Q: What does HISS+SOC give for AuAgCu [I4mm]?
A: The electronic DOS in a window of about ±0.2 eV centered on the Fermi energy is 0.188 states/eV per atom and the mean Fermi speed is 14.11 10⁵ m/s.

Q: What does LDA give for orthorhombic GePtRuSi [Pmc21]?
A: The electronic DOS in a window of about ±0.2 eV centered on the Fermi energy is 0.122 states/eV per atom.

Q: What does rVV10 give for monoclinic AlInSe2Te [Cm] (ε_biax = -0.8% in the (001) plane)?
A: The electronic DOS in a window of about ±0.2 eV centered on the Fermi energy is 0.120 states/eV per atom, the elastic strain energy is 1.093 meV atom⁻¹ and the mean in-plane stress σ_∥ (positive = tensile) is -0.787 GPa.

Task: estimate the PBEsol result for rhombohedral CrF6Sr [R-3m].
Answer: electronic DOS in a window of about ±0.2 eV centered on the Fermi energy 0.856 states/eV per atom, spin polarisation near the Fermi level 100 % and maximum spin magnetic moment on a single atom 1.698 μB

Task: estimate the BEEF-vdW result for trigonal Al2GeIr2 [P-3m1].
Answer: electronic DOS in a window of about ±0.2 eV centered on the Fermi energy 0.414 states/eV per atom

Q: What does MS2 give for tetragonal MoPdW2 [P4/mmm]?
A: The electronic DOS in a window of about ±0.2 eV centered on the Fermi energy is 0.872 states/eV per atom and the mean Fermi speed is 3.855 10⁵ m/s.

Task: estimate the HSE06 result for Ru4PtAl5 [P4/mmm].
Answer: electronic DOS in a window of about ±0.2 eV centered on the Fermi energy 0.410 states/eV per atom, VRH shear modulus G 108.7 GPa, Hill Young's modulus E_H 280.0 GPa, C11 333.0 GPa, C12 185.1 GPa and C13 139.7 GPa

Task: estimate the r2SCAN result for tetragonal AgGa2Mo [P4/mmm].
Answer: electronic DOS in a window of about ±0.2 eV centered on the Fermi energy 0.508 states/eV per atom, direction-averaged Drude plasma frequency 5.019 eV, intraband plasma frequency ω_p (E ∥ ab) 4.833 eV, Drude plasma energy ħω_p along the c axis 5.373 eV, orientation-averaged ρλ product 12.29 10⁻¹⁶ Ω m² and product of resistivity and electron mean free path in the ab plane 13.63 10⁻¹⁶ Ω m²

Task: estimate the LDA result for orthorhombic MoRhV6 [Cmmm].
Answer: electronic DOS in a window of about ±0.2 eV centered on the Fermi energy 0.759 states/eV per atom

Q: What does HISS give for rhombohedral GeSc2Si3 [R-3m] (lattice fixed to that of Sc2Al3Ge) (remark: doubtful)?
A: The electronic DOS in a window of about ±0.2 eV centered on the Fermi energy is 0.827 states/eV per atom.

Q: What does LDA give for delta′-niobium nitride [P63/mmc] (uniaxial [1-100] strain of +0.75%)?
A: The electronic DOS in a window of about ±0.2 eV centered on the Fermi energy is 0.214 states/eV per atom, the mean Fermi speed is 4.659 10⁵ m/s, the elastic strain energy is 0.913 meV atom⁻¹ and the uniaxial normal stress (compression negative) is 3.824 GPa.

Q: What does r2SCAN give for Sb3Se2 [R-3m] (-3.6% biaxial strain in the (0001) plane, other dimensions held)?
A: The electronic DOS in a window of about ±0.2 eV centered on the Fermi energy is 0.500 states/eV per atom, the elastic strain energy is 26.10 meV atom⁻¹ and the mean in-plane stress σ_∥ (positive = tensile) is -4.459 GPa.

Task: estimate the HSE03+SOC result for cubic BRu3V [Pm-3m].
Answer: electronic DOS in a window of about ±0.2 eV centered on the Fermi energy 0.383 states/eV per atom

Q: What does PBEsol give for rhombohedral AgRhTe2 [R-3m]?
A: The electronic DOS in a window of about ±0.2 eV centered on the Fermi energy is 0.235 states/eV per atom, the mean Fermi speed is 3.459 10⁵ m/s, the VRH shear modulus G is 13.33 GPa, the Hill Young's modulus E_H is 37.56 GPa, the C11 is 80.76 GPa and the C12 is 46.68 GPa.

Q: What does PBEsol give for orthorhombic AgLaPd2Pt2 [Imm2] (lattice fixed to that of SrPd2Pt2Ag)?
A: The electronic DOS in a window of about ±0.2 eV centered on the Fermi energy is 0.750 states/eV per atom.

Task: estimate the PBEsol result for tetragonal HfMoRhTa [P4mm].
Answer: electronic DOS in a window of about ±0.2 eV centered on the Fermi energy 0.530 states/eV per atom, VRH shear modulus G 74.59 GPa, Hill Young's modulus E_H 200.6 GPa, C11 333.5 GPa, C12 178.8 GPa and C13 139.9 GPa

Q: What does r2SCAN+rVV10 give for hexagonal AuBa [P63/mmc]?
A: The electronic DOS in a window of about ±0.2 eV centered on the Fermi energy is 0.604 states/eV per atom and the mean Fermi speed is 4.380 10⁵ m/s.

Task: estimate the SCAN result for orthorhombic Al5Zn3 [Cmmm].
Answer: electronic DOS in a window of about ±0.2 eV centered on the Fermi energy 0.345 states/eV per atom

Task: estimate the LDA result for rhombohedral Sb2Ta3 [R-3m].
Answer: electronic DOS in a window of about ±0.2 eV centered on the Fermi energy 0.614 states/eV per atom

Task: estimate the HSE06 result for RhPt2Zn [Cmmm].
Answer: electronic DOS in a window of about ±0.2 eV centered on the Fermi energy 0.578 states/eV per atom, mean Fermi speed 6.327 10⁵ m/s, VRH shear modulus G 105.5 GPa, Hill Young's modulus E_H 275.9 GPa, Voigt-Reuss-Hill Poisson ratio ν_VRH 0.307 and longitudinal wave velocity of the polycrystalline aggregate 4.830 km/s

Task: estimate the r2SCAN+SOC result for tetragonal Cu2InSiSr2 [P4mm] (lattice fixed to that of Sr2Ir2InSi).
Answer: electronic DOS in a window of about ±0.2 eV centered on the Fermi energy 0.522 states/eV per atom

Task: estimate the OFR2 result for ZrAl3-type InPd3 (ε_biax = +1% in the (100) plane) (remark: doubtful: the average over energy may be far from the value at the Fermi level itself, and can even change the other way).
Answer: electronic DOS in a window of about ±0.2 eV centered on the Fermi energy 0.457 states/eV per atom

Task: estimate the PBEsol result for hexagonal Rh5Ta [P-62m].
Answer: electronic DOS in a window of about ±0.2 eV centered on the Fermi energy 1.199 states/eV per atom, VRH shear modulus G 123.8 GPa, Hill Young's modulus E_H 324.9 GPa, C11 452.4 GPa, C12 206.9 GPa and C13 191.2 GPa

Task: estimate the WC result for trigonal Cu2MgPd3 [P-3m1] (lattice fixed to that of Pd3AgCu2).
Answer: electronic DOS in a window of about ±0.2 eV centered on the Fermi energy 0.445 states/eV per atom